DFT results

Ag2Se (Cmcm), (100) surface, 9.2 Å film by DFT-PBE (remark: doubtful: it includes the strain energy of another functional's geometry) -> E<sub>surf</sub> 0.1 J/m^2
baddeleyite TiO<sub>2</sub> (0 1 0), film thickness 9.7 Å by DFT-PBEsol -> E<sub>surf</sub> 2.2 J/m^2 [experimental value: TiO2 (rutile, P42/mnm): mean surface energy 2.2 J/m² (calorimetry)]
orthorhombic GeSiO<sub>4</sub> (1 1 0) (C222<sub>1</sub>), film thickness 5.0 Å by DFT-PBE (remark: doubtful: it includes the strain energy of another functional's geometry) -> E<sub>surf</sub> 0.6 J/m^2
rock-salt SnTe (0 0 1), film thickness 9.4 Å by rSCAN (remark: doubtful: it includes the strain energy of another functional's geometry) -> E<sub>surf</sub> 0.2 J/m^2
hexagonal Na<sub>3</sub>Sb (0001), film thickness 4.8 Å by DFT-PBEsol (remark: doubtful: it includes the strain energy of another functional's geometry) -> E<sub>surf</sub> 0.3 J/m^2
tetragonal TiRuNiAl (1 1 0) (P4mm), film thickness 4.3 Å by DFT-PBE (remark: doubtful: it includes the strain energy of another functional's geometry) -> E<sub>surf</sub> 1.9 J/m^2
monoclinic Co<sub>3</sub>Al<sub>4</sub> (0 0 1) (C2/m), film thickness 13.5 Å by PW91 (remark: doubtful: it includes the strain energy of another functional's geometry) -> E<sub>surf</sub> 1.7 J/m^2
tetragonal Pb<sub>2</sub>SSe (1 1 0) (P4/mmm), film thickness 6.1 Å by MACE-MPA-0 (machine-learned potential) -> E<sub>surf</sub> 0.1 J/m^2
half-Heusler LiZnN (1 1 0), film thickness 6.9 Å by PBE+D3(BJ) (remark: doubtful: it includes the strain energy of another functional's geometry) -> E<sub>surf</sub> 1.6 J/m^2
zinc-blende GaAs (F-43m), (110) surface, 4.0 Å film by DFT-PBEsol -> E<sub>surf</sub> 0.6 J/m^2 [experimental value: surface energy 0.76 J/m² ((110) face, fracture surface energy)]
tetragonal RhNiAs (1 0 0) (P4/nmm), film thickness 8.9 Å by DFT-r2SCAN (remark: doubtful: it includes the strain energy of another functional's geometry) -> E<sub>surf</sub> 1.7 J/m^2
orthorhombic AuIn<sub>2</sub>Sn<sub>2</sub> (0 1 0) (Fmm2), film thickness 4.9 Å by DFT-PBE (remark: doubtful: it includes the strain energy of another functional's geometry) -> E<sub>surf</sub> 0.3 J/m^2
beta-Si<sub>3</sub>N<sub>4</sub> (0001), film thickness 4.4 Å by RPBE (remark: doubtful: it includes the strain energy of another functional's geometry) -> E<sub>surf</sub> 2.6 J/m^2 [experimental value: Si3N4 (phase not stated): mean surface energy 1.8 J/m² (powder, clean, not oxidised)]
TiTaC2 (R-3m), (11-20) surface, 4.6 Å film by PET-OMAD-S (machine-learned potential) -> E<sub>surf</sub> 4.0 J/m^2
rhombohedral TiBi<sub>2</sub>AlO<sub>6</sub> (11-20) (R-3), film thickness 5.5 Å by PET-OMAD-S (machine-learned potential) -> E<sub>surf</sub> 0.5 J/m^2
trigonal In<sub>2</sub>PSb (11-20) (P3m1), film thickness 8.9 Å by DFT-r2SCAN -> E<sub>surf</sub> 0.4 J/m^2
monoclinic ScAlN<sub>2</sub> (0 1 0) (C2/m), film thickness 7.6 Å by BLYP (remark: doubtful: it includes the strain energy of another functional's geometry) -> E<sub>surf</sub> 2.5 J/m^2
hexagonal CoFe (11-20) (P-6m2), film thickness 4.8 Å by DFT-PBE (remark: doubtful: it includes the strain energy of another functional's geometry) -> E<sub>surf</sub> 2.9 J/m^2
trigonal Li<sub>2</sub>HfF<sub>6</sub> (10-10) (P-31m), film thickness 8.6 Å by DFT-PBEsol -> E<sub>surf</sub> 0.3 J/m^2
erlichmanite (OsS<sub>2</sub>), (0 0 1) face, film thickness 8.4 Å by DFT-r2SCAN -> E<sub>surf</sub> 1.5 J/m^2
orthorhombic TaNb<sub>2</sub>Al<sub>9</sub> (0 0 1) (Immm), film thickness 17.2 Å by MACE-MPA-0 (machine-learned potential) -> E<sub>surf</sub> 2.0 J/m^2
LiCaP (P-62m), (10-10) surface, 18.0 Å film by DFT-r2SCAN (remark: doubtful: it includes the strain energy of another functional's geometry) -> E<sub>surf</sub> 1.1 J/m^2
trigonal Te (10-11) (P3<sub>1</sub>21), film thickness 19.2 Å by WC (remark: doubtful: it includes the strain energy of another functional's geometry) -> E<sub>surf</sub> 0.3 J/m^2
orthorhombic HfSiO<sub>4</sub> (0 1 0) (Cmmm), film thickness 13.0 Å by DFT-PBE (remark: doubtful: it includes the strain energy of another functional's geometry) -> E<sub>surf</sub> 1.2 J/m^2
bcc Fe (1 1 0) (Im-3m), film thickness 4.0 Å by optB88-vdW (remark: doubtful: it includes the strain energy of another functional's geometry) -> E<sub>surf</sub> 2.8 J/m^2 [experimental value: Fe (bcc, Im-3m): mean surface energy 2.1 J/m²]
wurtzite InAs (11-20) (P6<sub>3</sub>mc), film thickness 4.3 Å by PET-OMat-S (machine-learned potential) -> E<sub>surf</sub> 0.4 J/m^2 [experimental value: InAs (F-43m): surface energy 0.43 J/m² (single crystal, (110) face, indentation)]
wurtzite CdTe (P63mc), (11-20) surface, 9.3 Å film by revPBE+D3(BJ) (remark: doubtful: it includes the strain energy of another functional's geometry) -> E<sub>surf</sub> 0.4 J/m^2
tetragonal Co<sub>2</sub>HfSi<sub>2</sub> (1 0 0) (I4/mmm), film thickness 5.6 Å by optB86b-vdW (remark: doubtful: it includes the strain energy of another functional's geometry) -> E<sub>surf</sub> 2.9 J/m^2
hexagonal Li<sub>2</sub>AgP (0001) (P6<sub>3</sub>/mmc), film thickness 3.8 Å by DFT-PBE -> E<sub>surf</sub> 0.5 J/m^2
tetragonal CaN<sub>2</sub> (1 0 0) (I4/mmm), film thickness 3.6 Å by DFT-PBEsol (remark: doubtful: it includes the strain energy of another functional's geometry) -> E<sub>surf</sub> 0.6 J/m^2
hexagonal Ga<sub>2</sub>AuBi<sub>3</sub> (11-20) (P6/mmm), film thickness 5.4 Å by PET-OMat-S (machine-learned potential) -> E<sub>surf</sub> 0.2 J/m^2
monoclinic Cu<sub>2</sub>SnS<sub>3</sub> (0 1 0), film thickness 5.8 Å by DFT-PBE -> E<sub>surf</sub> 0.4 J/m^2